DFT results

We ran r²SCAN on Sc6SiAs2Te3 (space group C2/m) and found that its ε2 at 0.5 eV excluding the intraband (Drude) term is 0.91, its ε2 at 0.75 eV excluding the intraband (Drude) term is 1.2, its ε2 at 1 eV excluding the intraband (Drude) term is 3.4, its ε2 at 1.25 eV excluding the intraband (Drude) term is 8.3, its ε2 at 1.5 eV excluding the intraband (Drude) term is 11 and its ε2 at 2 eV excluding the intraband (Drude) term is 11. When Al3GaPt2 (space group Pmc2_1) is calculated with r²SCAN, the ε2 at 0.5 eV excluding the intraband (Drude) term is 65, the ε2 at 0.75 eV excluding the intraband (Drude) term is 42, the ε2 at 1 eV excluding the intraband (Drude) term is 25, the ε2 at 1.25 eV excluding the intraband (Drude) term is 19, the ε2 at 1.5 eV excluding the intraband (Drude) term is 18 and the ε2 at 2 eV excluding the intraband (Drude) term is 16. We ran r²SCAN on Zr3Pd2PtGa3 (space group P-6) and found that its ε2 at 3 eV excluding the intraband (Drude) term is 16 and its ε2 at 5 eV excluding the intraband (Drude) term is 11. When NdP (space group Fm-3m) is calculated with r²SCAN, the ε2 at 0.5 eV excluding the intraband (Drude) term is 5.3, the ε2 at 0.75 eV excluding the intraband (Drude) term is 12, the ε2 at 1 eV excluding the intraband (Drude) term is 11, the ε2 at 1.25 eV excluding the intraband (Drude) term is 11, the ε2 at 1.5 eV excluding the intraband (Drude) term is 11 and the ε2 at 2 eV excluding the intraband (Drude) term is 8.7. We ran r²SCAN on ZnPtY2 (space group P2_1/m) and found that its ε2 at 3 eV excluding the intraband (Drude) term is 5.6 and its ε2 at 5 eV excluding the intraband (Drude) term is 7.1. When BaSrCa2Au (space group P4/mmm) is calculated with r²SCAN, the ε2 at 3 eV excluding the intraband (Drude) term is 2.6 and the ε2 at 5 eV excluding the intraband (Drude) term is 2.4. When Ca2Rh4ZnGa3 (space group P-4m2) is calculated with r²SCAN, the ε2 at 0.5 eV excluding the intraband (Drude) term is 80, the ε2 at 0.75 eV excluding the intraband (Drude) term is 56, the ε2 at 1 eV excluding the intraband (Drude) term is 42, the ε2 at 1.25 eV excluding the intraband (Drude) term is 28, the ε2 at 1.5 eV excluding the intraband (Drude) term is 25 and the ε2 at 2 eV excluding the intraband (Drude) term is 17. When CoSnS (space group Pmn21) is calculated with r²SCAN, the ε2 at 0.5 eV excluding the intraband (Drude) term is 9.5, the ε2 at 0.75 eV excluding the intraband (Drude) term is 11, the ε2 at 1 eV excluding the intraband (Drude) term is 12, the ε2 at 1.25 eV excluding the intraband (Drude) term is 17, the ε2 at 1.5 eV excluding the intraband (Drude) term is 22 and the ε2 at 2 eV excluding the intraband (Drude) term is 21. When InCoLa3 (space group Pm-3m) is calculated with r²SCAN, the ε2 at 3 eV excluding the intraband (Drude) term is 12 and the ε2 at 5 eV excluding the intraband (Drude) term is 7.5. When Cu8Se3S3 (space group R-3m) is calculated with r²SCAN, the ε2 at 3 eV excluding the intraband (Drude) term is 5.0 and the ε2 at 5 eV excluding the intraband (Drude) term is 8.6. We ran r²SCAN on CaMgCu2Ge2 (space group P-3m1) and found that its ε2 at 3 eV excluding the intraband (Drude) term is 16 and its ε2 at 5 eV excluding the intraband (Drude) term is 8.0. We ran r²SCAN on NbZrHf2O (space group P4/mmm) and found that its ε2 at 0.5 eV excluding the intraband (Drude) term is 35, its ε2 at 0.75 eV excluding the intraband (Drude) term is 38, its ε2 at 1 eV excluding the intraband (Drude) term is 42, its ε2 at 1.25 eV excluding the intraband (Drude) term is 43, its ε2 at 1.5 eV excluding the intraband (Drude) term is 32 and its ε2 at 2 eV excluding the intraband (Drude) term is 23. When RhY6P2S3 (space group C2/m) is calculated with r²SCAN, the ε2 at 0.5 eV excluding the intraband (Drude) term is 45, the ε2 at 0.75 eV excluding the intraband (Drude) term is 31, the ε2 at 1 eV excluding the intraband (Drude) term is 14, the ε2 at 1.25 eV excluding the intraband (Drude) term is 9.1, the ε2 at 1.5 eV excluding the intraband (Drude) term is 6.7 and the ε2 at 2 eV excluding the intraband (Drude) term is 7.2. When InRhBa (space group P2_1/c) is calculated with r²SCAN, the ε2 at 3 eV excluding the intraband (Drude) term is 9.6 and the ε2 at 5 eV excluding the intraband (Drude) term is 3.9. When TmSb (space group Fm-3m) is calculated with r2SCAN+rVV10, the ε2 at 0.5 eV excluding the intraband (Drude) term is 4.8, the ε2 at 0.75 eV excluding the intraband (Drude) term is 0.72, the ε2 at 1 eV excluding the intraband (Drude) term is 4.8, the ε2 at 1.25 eV excluding the intraband (Drude) term is 15, the ε2 at 1.5 eV excluding the intraband (Drude) term is 14 and the ε2 at 2 eV excluding the intraband (Drude) term is 12. When ZnCrZr2 (space group P4/mmm) is calculated with r²SCAN, the ε2 at 3 eV excluding the intraband (Drude) term is 17 and the ε2 at 5 eV excluding the intraband (Drude) term is 8.5. We ran r²SCAN on Zn3Cu2Ba2 (space group C2/m) and found that its ε2 at 0.5 eV excluding the intraband (Drude) term is 72, its ε2 at 0.75 eV excluding the intraband (Drude) term is 54, its ε2 at 1 eV excluding the intraband (Drude) term is 38, its ε2 at 1.25 eV excluding the intraband (Drude) term is 29, its ε2 at 1.5 eV excluding the intraband (Drude) term is 21 and its ε2 at 2 eV excluding the intraband (Drude) term is 13. We ran r²SCAN on MgCa2GeN (space group P4/mmm) and found that its ε2 at 0.5 eV excluding the intraband (Drude) term is 13, its ε2 at 0.75 eV excluding the intraband (Drude) term is 13, its ε2 at 1 eV excluding the intraband (Drude) term is 7.5, its ε2 at 1.25 eV excluding the intraband (Drude) term is 3.9, its ε2 at 1.5 eV excluding the intraband (Drude) term is 1.9 and its ε2 at 2 eV excluding the intraband (Drude) term is 2.8. When Ce3CBi (space group Pm-3m) is calculated with r²SCAN, the ε2 at 3 eV excluding the intraband (Drude) term is 12 and the ε2 at 5 eV excluding the intraband (Drude) term is 9.7. When Ga9NiSm2Ge2 (space group P4/nmm) is calculated with r²SCAN, the ε2 at 0.5 eV excluding the intraband (Drude) term is 101, the ε2 at 0.75 eV excluding the intraband (Drude) term is 83, the ε2 at 1 eV excluding the intraband (Drude) term is 51, the ε2 at 1.25 eV excluding the intraband (Drude) term is 42, the ε2 at 1.5 eV excluding the intraband (Drude) term is 36 and the ε2 at 2 eV excluding the intraband (Drude) term is 32. When Mn7AgO12 (space group Im-3) is calculated with r2SCAN+U, the ε2 at 0.5 eV excluding the intraband (Drude) term is 4.6, the ε2 at 0.75 eV excluding the intraband (Drude) term is 4.9, the ε2 at 1 eV excluding the intraband (Drude) term is 6.0, the ε2 at 1.25 eV excluding the intraband (Drude) term is 5.0, the ε2 at 1.5 eV excluding the intraband (Drude) term is 2.8 and the ε2 at 2 eV excluding the intraband (Drude) term is 4.3. When ZnCuF6 (space group R-3) is calculated with r²SCAN, the ε2 at 0.5 eV excluding the intraband (Drude) term is 6.0, the ε2 at 0.75 eV excluding the intraband (Drude) term is 4.6, the ε2 at 1 eV excluding the intraband (Drude) term is 3.1, the ε2 at 1.25 eV excluding the intraband (Drude) term is 1.8, the ε2 at 1.5 eV excluding the intraband (Drude) term is 2.0 and the ε2 at 2 eV excluding the intraband (Drude) term is 8.4. When Ti2MoIr (space group P4/mmm) is calculated with r²SCAN, the ε2 at 0.5 eV excluding the intraband (Drude) term is 68, the ε2 at 0.75 eV excluding the intraband (Drude) term is 35, the ε2 at 1 eV excluding the intraband (Drude) term is 27, the ε2 at 1.25 eV excluding the intraband (Drude) term is 27, the ε2 at 1.5 eV excluding the intraband (Drude) term is 30 and the ε2 at 2 eV excluding the intraband (Drude) term is 35. When Ag3PdLa2 (space group Pmm2) is calculated with r²SCAN, the ε2 at 3 eV excluding the intraband (Drude) term is 8.5 and the ε2 at 5 eV excluding the intraband (Drude) term is 5.2.